First-principles data

Calculations on a single Mg adatom on TiN(111), with a full layer of O in the places of the next N with transition-state theory on RPBE with r2SCAN+rVV10's prefactor (remark: the same calculation in r2SCAN+rVV10 missed its lab check on barriers; an idealized termination) yield a rate per path of hopping in the easiest direction (25 °C) of 1700 s⁻¹, a rate per path of hopping in the easiest direction (100 °C) of 160000 s⁻¹, a rate per path of hopping in the easiest direction (250 °C) of 3e+07 s⁻¹ and a rate per path of hopping in the easiest direction (400 °C) of 5.5e+08 s⁻¹.